## amorphous In-Ga oxide (In:Ga = 2:1), metal with a share of the trapped electrons at an O vacancy holding one H (charge -1; with two electrons trapped on metals)
HSE06 on r2SCAN geometries results
remark: such values missed their lab check, which had only other elements; a learned potential made the glass; most sites may ionize in a larger cell; some sites aren't minima in HSE06; some sites include a lasting rearrangement of the glass; most sites are probably less stable than at charge +1
26-site mean of the magnitude of C_Q = eQV_zz/h for In-115 where the atom in question is In: 284 MHz
lowest absolute value of C_Q(¹¹⁵In) across 26 sites occupied by indium: 103 MHz
highest absolute value of C_Q(¹¹⁵In) across 26 sites occupied by indium: 461 MHz
¹¹⁵In NQCC (C_Q) magnitude scatter (1σ, N = 26 In sites): 108 MHz
mean absolute nuclear quadrupole coupling constant C_Q of indium-115 across the 3 sites with 3 bonded oxygen neighbours: 342 MHz
mean ¹¹⁵In abs(C_Q), 3 sites bonded to 3 O and 1 H: 398 MHz

## indium zinc oxide (amorphous, 5 In per 1 Zn), metal atom (of those within 4 Å) whose 1s level changes most at an O vacancy (charge +2)
r2SCAN results
remark: such values missed their lab check, which had only other elements; a learned potential made the glass; some sites aren't minima in HSE06; some sites include a lasting rearrangement of the glass
28-site mean of the magnitude of C_Q = eQV_zz/h for In-115 where the atom in question is In: 257 MHz
lowest absolute value of C_Q(¹¹⁵In) across 28 sites occupied by indium: 91 MHz
highest absolute value of C_Q(¹¹⁵In) across 28 sites occupied by indium: 498 MHz
¹¹⁵In NQCC (C_Q) magnitude scatter (1σ, N = 28 In sites): 91 MHz
mean absolute nuclear quadrupole coupling constant C_Q of indium-115 across the 6 sites with 4 bonded oxygen neighbours: 341 MHz
mean absolute nuclear quadrupole coupling constant C_Q of indium-115 across the 18 sites with 5 bonded oxygen neighbours: 237 MHz

## amorphous In-Ga-Zn-O (In:Ga:Zn = 1:1:4), metal with a share of the trapped electrons at an O vacancy (charge 0)
HSE06 on r2SCAN geometries results
remark: such values missed their lab check, which had only other elements; a learned potential made the glass; some sites may ionize in a larger cell
8-site mean of the magnitude of C_Q = eQV_zz/h for In-115 where the atom in question is In: 231 MHz
lowest absolute value of C_Q(¹¹⁵In) across 8 sites occupied by indium: 115 MHz
highest absolute value of C_Q(¹¹⁵In) across 8 sites occupied by indium: 385 MHz
¹¹⁵In NQCC (C_Q) magnitude scatter (1σ, N = 8 In sites): 89 MHz

## indium zinc oxide (amorphous, 1 In per 1 Zn), metal with a share of the trapped electrons at an O vacancy holding one H (charge -1; with two electrons trapped on metals)
r2SCAN results
remark: such values missed their lab check, which had only other elements; a learned potential made the glass; most sites may ionize in a larger cell; some sites aren't minima in HSE06; most sites are probably less stable than at charge +1
20-site mean of the magnitude of C_Q = eQV_zz/h for In-115 where the atom in question is In: 263 MHz
lowest absolute value of C_Q(¹¹⁵In) across 20 sites occupied by indium: 59 MHz
highest absolute value of C_Q(¹¹⁵In) across 20 sites occupied by indium: 520 MHz
¹¹⁵In NQCC (C_Q) magnitude scatter (1σ, N = 20 In sites): 118 MHz
mean absolute nuclear quadrupole coupling constant C_Q of indium-115 across the 10 sites with 4 bonded oxygen neighbours: 254 MHz
mean absolute nuclear quadrupole coupling constant C_Q of indium-115 across the 4 sites with 5 bonded oxygen neighbours: 174 MHz

## indium gallium oxide (amorphous, 1 In per 5 Ga), metal with a share of the trapped electrons at an O vacancy holding one H (charge -1; with two electrons trapped on metals)
r2SCAN results
remark: such values missed their lab check, which had only other elements; a learned potential made the glass; some sites may ionize in a larger cell; some sites include a lasting rearrangement of the glass; most sites are probably less stable than at charge +1
13-site mean of the magnitude of C_Q = eQV_zz/h for In-115 where the atom in question is In: 313 MHz
lowest absolute value of C_Q(¹¹⁵In) across 13 sites occupied by indium: 112 MHz
highest absolute value of C_Q(¹¹⁵In) across 13 sites occupied by indium: 459 MHz
¹¹⁵In NQCC (C_Q) magnitude scatter (1σ, N = 13 In sites): 84 MHz

## amorphous In-Ga-Zn-O (In:Ga:Zn = 1:3:2), metal with a share of the trapped electrons at interstitial H (charge -1; with two electrons trapped on metals)
r2SCAN results
remark: such values missed their lab check, which had only other elements; a learned potential made the glass; some sites may ionize in a larger cell; some sites include a lasting rearrangement of the glass; most sites are probably less stable than at charge +1
27-site mean of the magnitude of C_Q = eQV_zz/h for In-115 where the atom in question is In: 312 MHz
lowest absolute value of C_Q(¹¹⁵In) across 27 sites occupied by indium: 106 MHz
highest absolute value of C_Q(¹¹⁵In) across 27 sites occupied by indium: 508 MHz
¹¹⁵In NQCC (C_Q) magnitude scatter (1σ, N = 27 In sites): 103 MHz
mean absolute nuclear quadrupole coupling constant C_Q of indium-115 across the 7 sites with 3 bonded oxygen neighbours: 313 MHz
mean absolute nuclear quadrupole coupling constant C_Q of indium-115 across the 13 sites with 4 bonded oxygen neighbours: 305 MHz

## amorphous In-Ga-Zn-O (In:Ga:Zn = 3:1:1), metal with a share of the trapped electrons at an O vacancy (charge 0)
HSE06 on r2SCAN geometries results
remark: such values missed their lab check, which had only other elements; a learned potential made the glass; some sites may ionize in a larger cell; some sites aren't minima in HSE06; some sites include a lasting rearrangement of the glass
mean absolute nuclear quadrupole coupling constant C_Q of indium-115 across the 8 sites with 5 bonded oxygen neighbours: 163 MHz

## amorphous In-Ga-Zn-O (In:Ga:Zn = 3:1:2), metal with a share of the trapped electrons at interstitial H (charge -1; with two electrons trapped on metals)
r2SCAN results
remark: such values missed their lab check, which had only other elements; a learned potential made the glass; most sites may ionize in a larger cell; some sites aren't minima in HSE06; most sites include a lasting rearrangement of the glass; most sites are probably less stable than at charge +1
34-site mean of the magnitude of C_Q = eQV_zz/h for In-115 where the atom in question is In: 265 MHz
lowest absolute value of C_Q(¹¹⁵In) across 34 sites occupied by indium: 93 MHz
highest absolute value of C_Q(¹¹⁵In) across 34 sites occupied by indium: 419 MHz
¹¹⁵In NQCC (C_Q) magnitude scatter (1σ, N = 34 In sites): 83 MHz
mean absolute nuclear quadrupole coupling constant C_Q of indium-115 across the 16 sites with 4 bonded oxygen neighbours: 259 MHz

## amorphous In-Ga-Zn-O (In:Ga:Zn = 2:3:1), metal with a share of the trapped electrons at an O vacancy holding one H (charge -1; with two electrons trapped on metals)
HSE06 on r2SCAN geometries results
remark: such values missed their lab check, which had only other elements; a learned potential made the glass; some sites may ionize in a larger cell; some sites aren't minima in HSE06; some sites include a lasting rearrangement of the glass; most sites are probably less stable than at charge +1
26-site mean of the magnitude of C_Q = eQV_zz/h for In-115 where the atom in question is In: 264 MHz
lowest absolute value of C_Q(¹¹⁵In) across 26 sites occupied by indium: 101 MHz
highest absolute value of C_Q(¹¹⁵In) across 26 sites occupied by indium: 417 MHz
¹¹⁵In NQCC (C_Q) magnitude scatter (1σ, N = 26 In sites): 80 MHz
mean absolute nuclear quadrupole coupling constant C_Q of indium-115 across the 6 sites with 3 bonded oxygen neighbours: 309 MHz
mean absolute nuclear quadrupole coupling constant C_Q of indium-115 across the 14 sites with 4 bonded oxygen neighbours: 255 MHz

## In₂O₃ with an amorphous structure, nearest metal to an H on metal at interstitial H (charge -1)
HSE06 on r2SCAN geometries results
remark: such values missed their lab check, which had only other elements; a learned potential made the glass; some sites aren't minima in HSE06; some sites include a lasting rearrangement of the glass; most sites probably have a lower form
mean ¹¹⁵In abs(C_Q), 3 sites bonded to 6 O and 1 H: 197 MHz

## amorphous InGaZnO₄ quenched at 3 K/ps, metal with a share of the trapped electrons at an O vacancy holding one H (charge -1; with two electrons trapped on metals)
LAK on r2SCAN geometries results
remark: such values missed their lab check, which had only other elements; a learned potential made the glass; some sites may ionize in a larger cell; some sites include a lasting rearrangement of the glass; most sites are probably less stable than at charge +1
23-site mean of the magnitude of C_Q = eQV_zz/h for In-115 where the atom in question is In: 259 MHz
lowest absolute value of C_Q(¹¹⁵In) across 23 sites occupied by indium: 118 MHz
highest absolute value of C_Q(¹¹⁵In) across 23 sites occupied by indium: 422 MHz
¹¹⁵In NQCC (C_Q) magnitude scatter (1σ, N = 23 In sites): 94 MHz
mean absolute nuclear quadrupole coupling constant C_Q of indium-115 across the 6 sites with 3 bonded oxygen neighbours: 339 MHz
mean absolute nuclear quadrupole coupling constant C_Q of indium-115 across the 6 sites with 4 bonded oxygen neighbours: 247 MHz

## amorphous In-Ga-Zn-O (In:Ga:Zn = 3:2:1), metal with a share of the trapped electrons at an O vacancy holding one H (charge -1; with two electrons trapped on metals)
HSE06 on r2SCAN geometries results
remark: such values missed their lab check, which had only other elements; a learned potential made the glass; most sites may ionize in a larger cell; some sites include a lasting rearrangement of the glass; most sites are probably less stable than at charge +1
39-site mean of the magnitude of C_Q = eQV_zz/h for In-115 where the atom in question is In: 265 MHz
lowest absolute value of C_Q(¹¹⁵In) across 39 sites occupied by indium: 132 MHz
highest absolute value of C_Q(¹¹⁵In) across 39 sites occupied by indium: 449 MHz
¹¹⁵In NQCC (C_Q) magnitude scatter (1σ, N = 39 In sites): 85 MHz
mean absolute nuclear quadrupole coupling constant C_Q of indium-115 across the 10 sites with 3 bonded oxygen neighbours: 339 MHz
mean absolute nuclear quadrupole coupling constant C_Q of indium-115 across the 14 sites with 4 bonded oxygen neighbours: 261 MHz